Computed values

We ran r²SCAN ΔSCF on r²SCAN+rVV10 geometries on a C atom (in C10H11HfO; bonded to H, 2 C and Hf; one of 10 alike) of the adsorbed product of the step O-Hf(C5H5)2Cl* + H2O → O-Hf(C5H5)2(OH)* + HCl (earlier: HfCp2Cl2 binds at O-H and loses Cl as HCl) on α-cristobalite SiO2(101) with 4.9 Q³ silanols/nm² (coverage 0.61 per nm²) (remark: not checked against measurements; the product may have lower forms) and found that its core-level C 1s binding-energy shift (relative to C bonded to H, 2 C and Hf in gaseous HfCp2Cl2) is -0.19 eV.